DFT results

Calculations on an O atom (bonded to 2 In and 1 Ga; 3.40 Å from the defect) at an O vacancy (charge 0; the missing O was bonded to 2 In and 2 Zn; nearest metals Zn at 1.7 Å, In at 1.7 Å, In at 2.3 Å, Zn at 3.0 Å and Ga at 3.5 Å) in amorphous 1:1:2 indium-gallium-zinc oxide with LAK on r²SCAN geometries (remark: such values missed their lab check; a learned potential made the glass; the structure isn't a minimum in HSE06) yield a ¹⁷O quadrupole coupling C_Q (eQV_zz/h) of 3.06 MHz.
With DFT-r2SCAN, we obtain for an O atom (bonded to 1 Ga and 2 Zn; to 1 Ga and 3 Zn without the defect; 2.96 Å from the defect) at an O vacancy (charge +2; the missing O was bonded to 2 In, 1 Ga and 1 Zn; nearest metals Zn at 2.5 Å, In at 2.5 Å, Ga at 2.7 Å, In at 2.8 Å and Zn at 3.1 Å) in amorphous InGaZnO4 (remark: such values missed their lab check; a learned potential made the glass) a ¹⁷O quadrupole coupling C_Q (eQV_zz/h) of 4.27 MHz and an asymmetry parameter of the nuclear quadrupole interaction of 0.67.
With HSE06 on r²SCAN geometries, we obtain for an O atom (bonded to 3 In and 1 Zn; 2.85 Å from the defect) at interstitial H (charge -1; as H on metal; nearest metals In at 1.8 Å, Ga at 2.2 Å, Zn at 2.3 Å, In at 3.1 Å and In at 3.3 Å) in amorphous 3:1:2 indium-gallium-zinc oxide (remark: such values missed their lab check; a learned potential made the glass; usually not the lowest form at this charge) a ¹⁷O quadrupole coupling C_Q (eQV_zz/h) of -1.62 MHz.
With LAK on r²SCAN geometries, we obtain for an O atom (bonded to 1 In and 2 Ga; 3.35 Å from the defect) at interstitial H (charge +1; as a hydroxyl; nearest metals In at 2.7 Å, In at 2.7 Å, In at 2.7 Å, Ga at 3.0 Å and In at 3.3 Å) in non-crystalline In-Ga oxide of metal composition In:Ga = 1:1 (remark: such values missed their lab check; a learned potential made the glass) a ¹⁷O quadrupole coupling C_Q (eQV_zz/h) of 4.43 MHz.
Calculations on an O atom (bonded to 3 In and 1 Ga; 3.51 Å from the defect) at interstitial H (charge +1; as a hydroxyl; nearest metals Ga at 2.4 Å, In at 2.6 Å, Zn at 2.6 Å, Ga at 2.8 Å and In at 3.1 Å) in amorphous 3:2:1 indium-gallium-zinc oxide with DFT-r2SCAN (remark: such values missed their lab check; a learned potential made the glass) yield a ¹⁷O quadrupole coupling C_Q (eQV_zz/h) of -2.91 MHz and an asymmetry parameter of the nuclear quadrupole interaction of 0.34.
Calculations on an O atom (bonded to 1 Ga and 2 Zn; 3.28 Å from the defect) at interstitial H (charge -1; as H on metal; nearest metals Zn at 1.7 Å, Zn at 1.7 Å, Ga at 2.8 Å, Ga at 3.0 Å and Ga at 3.4 Å) in amorphous 1:3:2 indium-gallium-zinc oxide with LAK on r²SCAN geometries (remark: such values missed their lab check; a learned potential made the glass; usually not the lowest form at this charge) yield a ¹⁷O quadrupole coupling C_Q (eQV_zz/h) of 5.00 MHz.
With r²SCAN with semicore states, we obtain for an O atom (bonded to 3 Zn at 1.86 to 1.88 Å) in amorphous 1:1:4 indium-gallium-zinc oxide (no defects, quench #2) (remark: such values missed their lab check; a learned potential made the glass) a ¹⁷O quadrupole coupling C_Q (eQV_zz/h) of 4.61 MHz.
With LAK on r²SCAN geometries, we obtain for an O atom (bonded to 3 Ga at 1.87 to 1.94 Å) in non-crystalline In-Ga oxide of metal composition In:Ga = 1:2 (no defects, quench #2) (remark: such values missed their lab check; a learned potential made the glass) a ¹⁷O quadrupole coupling C_Q (eQV_zz/h) of 4.57 MHz.
Calculations on an O atom (bonded to 2 In and 2 Zn; 2.85 Å from the defect) at an O vacancy holding two H (charge +2; as one H on metal and a hydroxyl; the missing O was bonded to 3 In and 1 Ga; nearest metals Ga at 1.8 Å, In at 2.3 Å, In at 2.5 Å, In at 2.5 Å and Ga at 3.6 Å) in amorphous 2:1:2 indium-gallium-zinc oxide with HSE06 on r²SCAN geometries (remark: such values missed their lab check; a learned potential made the glass; the sign means little, as η is near 1) yield a ¹⁷O quadrupole coupling C_Q (eQV_zz/h) of 1.22 MHz.
With DFT-r2SCAN, we obtain for an O atom (bonded to 2 Ga and 1 Zn; 3.17 Å from the defect) at interstitial H (charge +1; as a hydroxyl; nearest metals In at 2.5 Å, Ga at 2.5 Å, In at 2.6 Å, Ga at 3.0 Å and Ga at 3.0 Å) in amorphous In-Ga-Zn oxide (In:Ga:Zn = 1:2:1) (remark: such values missed their lab check; a learned potential made the glass; includes a lasting rearrangement of the glass) a ¹⁷O quadrupole coupling C_Q (eQV_zz/h) of 6.27 MHz and an asymmetry parameter of the nuclear quadrupole interaction of 0.42.
With DFT-r2SCAN, we obtain for an O atom (bonded to 4 In; 3.98 Å from the defect) at interstitial H (charge +1; as a hydroxyl; nearest metals In at 2.7 Å, In at 2.8 Å, In at 3.1 Å, In at 3.2 Å and In at 3.2 Å) in amorphous In2O3 (remark: such values missed their lab check; a learned potential made the glass; includes a lasting rearrangement of the glass) a ¹⁷O quadrupole coupling C_Q (eQV_zz/h) of -2.11 MHz and an asymmetry parameter of the nuclear quadrupole interaction of 0.77.
Calculations on an O atom (bonded to 2 In and 1 Ga at 1.85 to 2.15 Å) (the lower in coupling of 2 such) in non-crystalline In-Ga oxide of metal composition In:Ga = 2:1 (no defects, quench #2) with DFT-r2SCAN (remark: such values missed their lab check; a learned potential made the glass) yield a ¹⁷O quadrupole coupling C_Q (eQV_zz/h) of 4.37 MHz and an asymmetry parameter of the nuclear quadrupole interaction of 0.18.
With r²SCAN with semicore states, we obtain for an O atom (bonded to 3 In at 2.03 to 2.13 Å) in amorphous 4:1:1 indium-gallium-zinc oxide (no defects, quench #1) (remark: such values missed their lab check; a learned potential made the glass) a ¹⁷O quadrupole coupling C_Q (eQV_zz/h) of 4.46 MHz.
With HSE06 on r²SCAN geometries, we obtain for an O atom (bonded to 1 In and 3 Zn; 2.96 Å from the defect) at an O vacancy (charge +2; the missing O was bonded to 1 In and 3 Zn; nearest metals Zn at 1.7 Å, In at 2.0 Å, Zn at 2.6 Å, Zn at 3.1 Å and Zn at 3.2 Å) in non-crystalline In-Zn oxide of metal composition In:Zn = 1:3 (remark: such values missed their lab check; a learned potential made the glass) a ¹⁷O quadrupole coupling C_Q (eQV_zz/h) of 3.04 MHz.
With HSE06 on r²SCAN geometries, we obtain for an O atom (bonded to 3 In and 1 Zn; 2.84 Å from the defect) at an O vacancy holding one H (charge +1; as H on metal; the missing O was bonded to 3 In and 1 Zn; nearest metals Zn at 2.1 Å, In at 2.1 Å, In at 2.6 Å, In at 3.1 Å and In at 3.2 Å) in amorphous In-Zn oxide (In:Zn = 1:2) (remark: such values missed their lab check; a learned potential made the glass) a ¹⁷O quadrupole coupling C_Q (eQV_zz/h) of -2.10 MHz.
With HSE06 on r²SCAN geometries, we obtain for an O atom (bonded to 2 Ga and 1 Zn; 2.89 Å from the defect) at an O vacancy (charge 0; the missing O was bonded to 2 Ga and 2 Zn; nearest metals Ga at 1.6 Å, Ga at 1.7 Å, Zn at 2.6 Å, Zn at 2.8 Å and Zn at 3.3 Å) in non-crystalline Ga-Zn oxide of metal composition Ga:Zn = 1:2 (remark: such values missed their lab check; a learned potential made the glass; includes a lasting rearrangement of the glass) a ¹⁷O quadrupole coupling C_Q (eQV_zz/h) of 4.70 MHz.
Calculations on an O atom (bonded to 1 In and 2 Zn; 3.23 Å from the defect) at interstitial H (charge -1; as a hydroxyl; nearest metals Zn at 2.4 Å, Zn at 2.5 Å, In at 2.8 Å, In at 2.9 Å and In at 2.9 Å) in amorphous 2:2:1 indium-gallium-zinc oxide with LAK on r²SCAN geometries (remark: such values missed their lab check; a learned potential made the glass; metals trap two of the electrons, and in HSE06 such forms are almost never as stable as charge +1; includes a lasting rearrangement of the glass) yield a ¹⁷O quadrupole coupling C_Q (eQV_zz/h) of 4.50 MHz.
With DFT-r2SCAN, we obtain for an O atom (bonded to 3 In and 1 Zn; 2.84 Å from the defect) at an O vacancy (charge +2; the missing O was bonded to 1 In and 3 Zn; nearest metals Zn at 2.3 Å, Zn at 2.3 Å, Zn at 2.5 Å, In at 2.5 Å and Zn at 3.0 Å) in non-crystalline In-Zn oxide of metal composition In:Zn = 1:1 (remark: such values missed their lab check; a learned potential made the glass) a ¹⁷O quadrupole coupling C_Q (eQV_zz/h) of 2.88 MHz and an asymmetry parameter of the nuclear quadrupole interaction of 0.69.
Calculations on an O atom (bonded to 2 Ga and 1 Zn; to 1 Ga and 2 Zn without the defect; 2.02 Å from the defect) at an O vacancy holding one H (charge +1; as H on metal; the missing O was bonded to 2 Ga and 1 Zn; nearest metals Zn at 1.9 Å, Ga at 2.1 Å, Ga at 2.2 Å, Ga at 3.2 Å and Zn at 3.2 Å) in non-crystalline Ga-Zn oxide of metal composition Ga:Zn = 1:1 with DFT-r2SCAN (remark: such values missed their lab check; a learned potential made the glass; the sign means little, as η is near 1) yield a ¹⁷O quadrupole coupling C_Q (eQV_zz/h) of 3.71 MHz and an asymmetry parameter of the nuclear quadrupole interaction of 0.97.
Calculations on an O atom (bonded to 3 In and 1 Zn; 2.79 Å from the defect) at an O vacancy holding one H (charge +1; as H on metal; the missing O was bonded to 3 In and 1 Zn; nearest metals In at 2.1 Å, In at 2.2 Å, Zn at 2.4 Å, In at 2.8 Å and In at 3.4 Å) in amorphous 10:1:1 indium-gallium-zinc oxide with DFT-r2SCAN (remark: such values missed their lab check; a learned potential made the glass) yield a ¹⁷O quadrupole coupling C_Q (eQV_zz/h) of 4.10 MHz and an asymmetry parameter of the nuclear quadrupole interaction of 0.61.
With r²SCAN with semicore states, we obtain for an O atom (bonded to 2 In, 1 Ga and 1 Zn at 1.98 to 2.29 Å) in amorphous In-Ga-Zn oxide (In:Ga:Zn = 5:1:3) (defect-free, quenched sample 3) (remark: such values missed their lab check; a learned potential made the glass) a ¹⁷O quadrupole coupling C_Q (eQV_zz/h) of 2.59 MHz.
With LAK on r²SCAN geometries, we obtain for an O atom (bonded to 1 In and 3 Ga; to 3 Ga without the defect; 3.13 Å from the defect) at interstitial H (charge -1; as a hydroxyl; nearest metals Ga at 2.5 Å, Ga at 2.6 Å, Ga at 2.6 Å, In at 2.9 Å and In at 2.9 Å) in amorphous 2:3:1 indium-gallium-zinc oxide (remark: such values missed their lab check; a learned potential made the glass; it may ionize in a larger cell; metals trap two of the electrons, and in HSE06 such forms are almost never as stable as charge +1) a ¹⁷O quadrupole coupling C_Q (eQV_zz/h) of 2.76 MHz.
With LAK on r²SCAN geometries, we obtain for an O atom (bonded to 3 Ga; 2.73 Å from the defect) at an O vacancy holding one H (charge -1; as H on metal; the missing O was bonded to 2 Ga and 2 Zn; nearest metals Ga at 1.4 Å, Ga at 1.7 Å, Ga at 2.1 Å, Ga at 3.0 Å and Ga at 3.6 Å) in non-crystalline Ga-Zn oxide of metal composition Ga:Zn = 5:1 (remark: such values missed their lab check; a learned potential made the glass; metals trap two of the electrons, and in HSE06 such forms are almost never as stable as charge +1) a ¹⁷O quadrupole coupling C_Q (eQV_zz/h) of 5.67 MHz.
With LAK on r²SCAN geometries, we obtain for an O atom (bonded to 4 In and 1 Ga at 2.15 to 2.51 Å) in non-crystalline In-Ga oxide of metal composition In:Ga = 3:1 (no defects, quench #4) (remark: such values missed their lab check; a learned potential made the glass) a ¹⁷O quadrupole coupling C_Q (eQV_zz/h) of 2.07 MHz.
With HSE06 on r²SCAN geometries, we obtain for an O atom (bonded to 1 Ga and 2 Zn at 1.83 to 1.98 Å) (the higher in coupling of 2 such) in non-crystalline Ga-Zn oxide of metal composition Ga:Zn = 1:5 (no defects, quench #2) (remark: such values missed their lab check; a learned potential made the glass) a ¹⁷O quadrupole coupling C_Q (eQV_zz/h) of 4.18 MHz.
Calculations on an O atom (bonded to 1 In and 2 Ga; 2.69 Å from the defect) at an O vacancy holding two H (charge +2; as one H on metal and a hydroxyl; the missing O was bonded to 3 In; nearest metals In at 1.9 Å, In at 2.1 Å, In at 2.3 Å, In at 3.1 Å and Ga at 3.3 Å) in amorphous In-Ga-Zn oxide (In:Ga:Zn = 2:1:1) with DFT-r2SCAN (remark: such values missed their lab check; a learned potential made the glass) yield a ¹⁷O quadrupole coupling C_Q (eQV_zz/h) of 3.48 MHz and an asymmetry parameter of the nuclear quadrupole interaction of 0.27.
Calculations on an O atom (bonded to 1 In and 2 Ga; 2.93 Å from the defect) at interstitial H (charge -1; as a hydroxyl; nearest metals Ga at 2.5 Å, In at 2.5 Å, Ga at 2.5 Å, Ga at 2.8 Å and In at 2.9 Å) in non-crystalline In-Ga oxide of metal composition In:Ga = 1:5 with DFT-r2SCAN (remark: such values missed their lab check; a learned potential made the glass; metals trap two of the electrons, and in HSE06 such forms are almost never as stable as charge +1) yield a ¹⁷O quadrupole coupling C_Q (eQV_zz/h) of 5.57 MHz and an asymmetry parameter of the nuclear quadrupole interaction of 0.54.